First-principles data

Compound & Space group & System & Functional & Result & measured \\
\hline
monoclinic ordered MgSe$_{0.75}$Te$_{0.25}$ & No. 8 & (010) slab, 10.8-Å-thick slab & HSE06+D3(BJ) & calculated E$_{g}$ (direct) 3.494 eV & - \\
4H-silicon carbide & - & B substitutional on C (BC) (site 1 of 2), 1/16 substitution & DFT-PBE & substitution energy 2.09 eV & - \\
orthorhombic ordered Ta$_{0.5}$Nb$_{0.5}$ & No. 65 & (010) slab, 13.9-Å-thick slab & DFT-PBEsol & vacuum work function 4.72 eV & - \\
monoclinic Ga$_{5}$InAs$_{6}$ & No. 8 & Fe substitutional on Ga (FeGa) (site 4 of 5), 10% Fe doping & DFT-PBE & length of lattice vector a 21.19 Å; length of lattice vector b 4.089 Å; lattice constant c 6.769 Å; avg. dopant–NN distance (4 neighbors) 2.405 Å; per-atom volume change ΔV/V$_{0}$ -1.036 % & - \\
rhombohedral ordered CdS$_{0.5}$Se$_{0.5}$ & No. 166 & - & DFT-PBE & length of lattice vector a 3.975 Å; lattice constant c 19.51 Å & - \\
orthorhombic ZnCd$_{4}$S$_{3}$Se$_{2}$ & No. 44 & - & GLLB-SC & calculated E$_{g}$ 1.78 eV & - \\
orthorhombic LaSb$_{2}$As$_{3}$ & No. 38 & Sn substitutional on As (SnAs) (next to 6 Sb), 8.33% Sn-doped, at a (10$\bar{1}$0) biaxial strain of +1.5% (ordered structure's axes) & DFT (r2SCAN) & density of states within about 0.4 eV of the Fermi energy 0.370 states/eV per atom & - \\
rhombohedral ordered ZnS$_{0.5}$Se$_{0.5}$ & No. 160 & Li substitutional on Zn (LiZn) (next to 3 S and 1 Se), 1/14 substitution & DFT (r2SCAN) & calculated maximum gap around the Fermi energy 2.398 eV; calculated gap between the highest occupied and lowest unoccupied levels 0.000 eV & - \\
orthorhombic Pb$_{2}$Si$_{2}$Ge$_{3}$C & No. 42 & - & DFT-PBEsol & density 6.494 g/cc; ⟨d$_{NN}$⟩ 2.205 Å; length of lattice vector a 7.283 Å; length of lattice vector b 8.129 Å; lattice constant c 12.10 Å; mean bond length at the Ge site for 4-fold coordination 2.596 Å & - \\
rhombohedral InScY$_{2}$N$_{4}$ & No. 166 & - & DFT (LDA) & average volume per atom 12.7 A^3/atom & - \\
aluminum arsenide & - & - & DFT (LDA) & speed of sound (longitudinal, polycrystalline) 5.862 km s⁻¹; polycrystalline transverse sound velocity 3.311 km s⁻¹; θ$_{D}$ from the mean sound velocity 387.6 K & longitudinal speed of sound 5.7 km/s (approximate, derived from GaAs/AlAs superlattice line frequencies with elastic model, along growth axis, Raman folded acoustic phonons), Debye temperature 417 K (sphalerite) \\
orthorhombic TiHf$_{2}$N$_{3}$ & No. 71 & - & CHGNet 0.3.0 (machine-learned potential) & average volume per atom 11.1 A^3/atom & - \\
alpha-cristobalite silica & No. 92 & (001) slab, 5.3-Å-thick slab & DFT-PBE & surface energy γ 1.89 J m-2 & SiO2 (amorphous): mean surface energy 0.259 J/m² (296 K, surface in air, HF solution calorimetry) \\
orthorhombic Al$_{3}$ScY$_{2}$N$_{6}$ & No. 47 & - & DFT-PBE & orientationally averaged effective hole mass (harmonic average) 0.278 m_e; largest normal-mode wavenumber at the simulation cell's Brillouin-zone center 695.6 cm^-1 & - \\
AgCuIn6 & C2/m & (110) surface, 3.9 Å film & DFT-PBE & surface energy γ 0.45 J m-2 & - \\
CuSnO2 & P4mm & sheet, 1 layer & rev-vdW-DF2 & density of states within about 0.2 eV of the Fermi energy 0.244 states/eV per atom & - \\